Calculated properties

Calculations on a freestanding (111)-oriented Hf<sub>0.5</sub>Zr<sub>0.5</sub>O<sub>2</sub> thin film 2 cation layers thick, cut from the ferroelectric orthorhombic Pca2_1 phase (polar axis ∥ c, alternating Hf/Zr planes, relaxed in-plane cell, as-cut areas, clean, +/− faces from as-cut P) with HSE06 on r²SCAN+rVV10 geometries (remark: not checked against measurements; the film left that phase as it relaxed, and what it became depends on the search; the k-mesh can miss a band edge) yield an ionisation energy (polarization's positive face) of 8.14 eV, an ionisation energy (polarization's negative face) of 8.55 eV, an electron affinity (polarization's positive face) of 2.29 eV, an electron affinity (polarization's negative face) of 2.70 eV and a calculated band gap (counting any surface states) of 5.85 eV.
Calculations on a slab model of the antipolar orthorhombic Pbca HfO<sub>2</sub> (211) surface (free-standing, 5 cation layers) (Miller indices based on a 10.0 × 5.2 × 5.0 Å unit cell, relaxed in-plane lattice constants, areas taken before relaxation, unpassivated) with r²SCAN+rVV10 (remark: not checked against measurements; the k-mesh can miss a band edge) yield an ionisation energy (mean of both faces) of 7.15 eV, an electron affinity (mean of both faces) of 2.80 eV and a calculated band gap (counting any surface states) of 4.35 eV.
Calculations on a freestanding (100)-oriented ZrO<sub>2</sub> thin film 6 cation layers thick, cut from the ferroelectric orthorhombic Pca2_1 phase (polar direction c, surface excess of 1 O per 26 Å² on each side, as peroxo species) with one-shot HSE06 on r²SCAN+rVV10 orbitals and geometries (remark: this method missed its lab check; it may have no barrier to the lower form; only metastable; the k-mesh can miss a band edge) yield an ionisation energy (from the bulk band edge, mean of both faces) of 8.43 eV.
With one-shot HSE06 on r²SCAN+rVV10 orbitals and geometries, we obtain for a free-standing (11-20) film of 6 cation layers cut from α (corundum, R-3c) Al2O3 (indexed on a 4.8 × 4.8 × 13.0 Å cell, with 4 H2O taken up on each face per 36 Å² cell) (remark: this method missed its lab check; some molecules are loosely bound and turn easily; sensitive to the arrangement of H; the k-mesh can miss a band edge) an ionisation energy (from the bulk band edge, face with the higher vacuum level) of 7.65 eV and an ionisation energy (from the bulk band edge, face with the lower vacuum level) of 7.13 eV.
Calculations on a free-standing (101) slab of tetragonal (P42/nmc) Hf<sub>0.5</sub>Zr<sub>0.5</sub>O<sub>2</sub> with 6 cation layers (indexed on a 3.6 × 3.6 × 5.2 Å cell, Hf and Zr in alternate planes, bare, doped with 1 Ge for Hf per 45 Å² cell, dopants in the second cation layer) with r²SCAN+rVV10 (remark: not checked against measurements; the k-mesh can miss a band edge) yield an ionisation energy (face near the dopants) of 7.23 eV, an ionisation energy (far face) of 7.15 eV, an electron affinity (face near the dopants) of 2.90 eV, an electron affinity (far face) of 2.82 eV and a calculated band gap (counting any surface states) of 4.33 eV.
With r²SCAN+rVV10, we obtain for a (110) slab in vacuum with 7 cation layers cleaved from bulk rock-salt ZnO (space group Fm-3m) (clean surface) (remark: the same calculation in HSE06 missed its lab check; it may have no barrier to the lower form; only metastable; the k-mesh can miss a band edge) an ionisation energy (from the bulk band edge, mean of both faces) of 5.71 eV.
Calculations on I41/amd TiO<sub>2</sub> (anatase) as a freestanding (101) slab 4 cation layers thick ((2×1) cell, 4 HF(ads)/39 Å² on each side) with r²SCAN+rVV10 (remark: not checked against measurements; some molecules are loosely bound and turn easily; sensitive to the arrangement of H; the k-mesh can miss a band edge) yield an ionisation energy (face with the higher vacuum level) of 8.85 eV, an ionisation energy (face with the lower vacuum level) of 8.38 eV, an electron affinity (face with the higher vacuum level) of 6.03 eV, an electron affinity (face with the lower vacuum level) of 5.57 eV and a calculated band gap (counting any surface states) of 2.81 eV.
With r²SCAN+rVV10, we obtain for a (100) slab in vacuum with 8 cation layers cleaved from bulk rock-salt MgO (space group Fm-3m) ((2×2) cell, 2 HCl(ads)/35 Å² on each side) (remark: the same calculation in HSE06 missed its lab check; sensitive to the arrangement of H; the k-mesh can miss a band edge) an ionisation energy (from the bulk band edge, face with the higher vacuum level) of 9.74 eV and an ionisation energy (from the bulk band edge, face with the lower vacuum level) of 8.10 eV.